DFT results

According to r²SCAN+rVV10, Ba3GeSe4 (Pm) has an average volume of barium atoms by Bader partitioning of 28.0 Å³, an average volume of germanium atoms by Bader partitioning of 25.1 Å³ and an average volume of selenium atoms by Bader partitioning of 39.0 Å³.

At the r²SCAN level, Na3Ce2YS6 (C2/m) shows an average volume of sodium atoms by Bader partitioning of 9.6 Å³, an average volume of cerium atoms by Bader partitioning of 20.2 Å³, an average volume of yttrium atoms by Bader partitioning of 14.6 Å³ and an average volume of sulfur atoms by Bader partitioning of 34.4 Å³.

At the r²SCAN+U+rVV10 level, Na2MnAuBr6 (P1) shows an average volume of sodium atoms by Bader partitioning of 9.8 Å³, an average volume of manganese atoms by Bader partitioning of 11.4 Å³, an average volume of gold atoms by Bader partitioning of 28.2 Å³ and an average volume of bromine atoms by Bader partitioning of 36.2 Å³.

According to r²SCAN, monoclinic Ca3 F1 P2 (C2/c, monoclinic) has an average volume of calcium atoms by Bader partitioning of 14.2 Å³, an average volume of phosphorus atoms by Bader partitioning of 38.2 Å³ and an average volume of fluorine atoms by Bader partitioning of 14.6 Å³.

According to r²SCAN, rhombohedral manganese scandium selenide Mn$_{3}$Sc$_{3}$Se$_{8}$ (R$\bar{3}$m, rhombohedral) has an average volume of manganese atoms by Bader partitioning of 14.3 Å³, an average volume of scandium atoms by Bader partitioning of 10.7 Å³ and an average volume of selenium atoms by Bader partitioning of 32.6 Å³.

According to r²SCAN, Nb2Rh3Pt (Cmmm) has an average volume of niobium atoms by Bader partitioning of 12.6 Å³, an average volume of rhodium atoms by Bader partitioning of 16.1 Å³ and an average volume of platinum atoms by Bader partitioning of 17.4 Å³.

At the r²SCAN level, SrCaMnS3 (Pnma) shows an average volume of strontium atoms by Bader partitioning of 18.3 Å³, an average volume of calcium atoms by Bader partitioning of 14.1 Å³, an average volume of manganese atoms by Bader partitioning of 12.8 Å³ and an average volume of sulfur atoms by Bader partitioning of 30.4 Å³.

According to r²SCAN, monoclinic Bi1 F3 N1 (C2/c, monoclinic) has an average volume of bismuth atoms by Bader partitioning of 19.0 Å³, an average volume of nitrogen atoms by Bader partitioning of 17.9 Å³ and an average volume of fluorine atoms by Bader partitioning of 15.3 Å³.

According to r²SCAN, monoclinic F1 O4 Os1 Rb1 (C2/m, monoclinic) has an average volume of rubidium atoms by Bader partitioning of 27.1 Å³, an average volume of osmium atoms by Bader partitioning of 11.1 Å³, an average volume of oxygen atoms by Bader partitioning of 18.5 Å³ and an average volume of fluorine atoms by Bader partitioning of 16.7 Å³.

At the r²SCAN level, tetragonal nickel copper antimonide Ni$_{12}$CuSb$_{3}$ (P4/mmm, tetragonal) shows an average volume of nickel atoms by Bader partitioning of 11.2 Å³, an average volume of copper atoms by Bader partitioning of 10.7 Å³ and an average volume of antimony atoms by Bader partitioning of 16.1 Å³.

According to r²SCAN, tetragonal Ca-Au-Al compound CaAu$_{9}$Al$_{2}$ (I4$_{1}$/amd, tetragonal) has an average volume of calcium atoms by Bader partitioning of 14.6 Å³, an average volume of gold atoms by Bader partitioning of 21.6 Å³ and an average volume of aluminum atoms by Bader partitioning of 6.8 Å³.

At the r²SCAN level, monoclinic Sr-Ir-In compound Sr$_{2}$Ir$_{2}$In$_{3}$ (C2/m, monoclinic) shows an average volume of strontium atoms by Bader partitioning of 19.7 Å³, an average volume of iridium atoms by Bader partitioning of 28.9 Å³ and an average volume of indium atoms by Bader partitioning of 24.2 Å³.

At the r²SCAN level, Ca3ScRh8 (R3m) shows an average volume of calcium atoms by Bader partitioning of 12.4 Å³, an average volume of scandium atoms by Bader partitioning of 11.6 Å³ and an average volume of rhodium atoms by Bader partitioning of 19.7 Å³.

According to r²SCAN, monoclinic Y-Ni-Cu compound Y$_{2}$Ni$_{2}$Cu$_{3}$ (C2/m, monoclinic) has an average volume of yttrium atoms by Bader partitioning of 15.2 Å³, an average volume of nickel atoms by Bader partitioning of 16.2 Å³ and an average volume of copper atoms by Bader partitioning of 16.5 Å³.

At the r²SCAN level, monoclinic sodium magnesium zirconium sulfide Na$_{2}$MgZrS$_{4}$ (P2/m, monoclinic) shows an average volume of sodium atoms by Bader partitioning of 9.0 Å³, an average volume of magnesium atoms by Bader partitioning of 5.7 Å³, an average volume of zirconium atoms by Bader partitioning of 12.4 Å³ and an average volume of sulfur atoms by Bader partitioning of 31.2 Å³.

At the r²SCAN+rVV10 level, SrAg2AlSe4 (I222) shows an average volume of silver atoms by Bader partitioning of 20.8 Å³, an average volume of strontium atoms by Bader partitioning of 19.4 Å³, an average volume of aluminum atoms by Bader partitioning of 5.9 Å³ and an average volume of selenium atoms by Bader partitioning of 31.7 Å³.

According to r²SCAN, monoclinic thallium titanium oxide Tl$_{2}$Ti$_{3}$O$_{7}$ (P2$_{1}$/m, monoclinic) has an average volume of thallium atoms by Bader partitioning of 29.0 Å³, an average volume of titanium atoms by Bader partitioning of 7.0 Å³ and an average volume of oxygen atoms by Bader partitioning of 13.7 Å³.

According to r²SCAN, tetragonal Mo-Cr-Al compound MoCrAl (I4mm, tetragonal) has an average volume of molybdenum atoms by Bader partitioning of 19.6 Å³, an average volume of chromium atoms by Bader partitioning of 12.9 Å³ and an average volume of aluminum atoms by Bader partitioning of 10.4 Å³.

According to r²SCAN+U, orthorhombic lead manganese tin oxide PbMn$_{2}$SnO$_{8}$ (Cmmm, orthorhombic) has an average volume of lead atoms by Bader partitioning of 12.8 Å³, an average volume of manganese atoms by Bader partitioning of 7.1 Å³, an average volume of tin atoms by Bader partitioning of 9.6 Å³ and an average volume of oxygen atoms by Bader partitioning of 12.1 Å³.

According to r²SCAN, tetragonal V-Co-Ni compound VCo$_{15}$Ni$_{4}$ (P4/mmm, tetragonal) has an average volume of vanadium atoms by Bader partitioning of 9.3 Å³, an average volume of cobalt atoms by Bader partitioning of 10.8 Å³ and an average volume of nickel atoms by Bader partitioning of 10.9 Å³.

According to r²SCAN, tetragonal Ru-Rh-Pt compound RuRh$_{2}$Pt (I$\bar{4}$m2, tetragonal) has an average volume of ruthenium atoms by Bader partitioning of 13.4 Å³, an average volume of rhodium atoms by Bader partitioning of 13.5 Å³ and an average volume of platinum atoms by Bader partitioning of 15.7 Å³.

According to r²SCAN, cubic rhodium trifluoride (Fd$\bar{3}$m, cubic) has an average volume of rhodium atoms by Bader partitioning of 12.1 Å³ and an average volume of fluorine atoms by Bader partitioning of 13.5 Å³.

At the r²SCAN+rVV10 level, Zr4PTe5 (C2/m) shows an average volume of zirconium atoms by Bader partitioning of 14.9 Å³, an average volume of phosphorus atoms by Bader partitioning of 24.7 Å³ and an average volume of tellurium atoms by Bader partitioning of 36.3 Å³.

At the r²SCAN level, orthorhombic Ca-Ag-Zn compound CaAgZn (Imm2, orthorhombic) shows an average volume of calcium atoms by Bader partitioning of 14.9 Å³, an average volume of silver atoms by Bader partitioning of 28.2 Å³ and an average volume of zinc atoms by Bader partitioning of 22.5 Å³.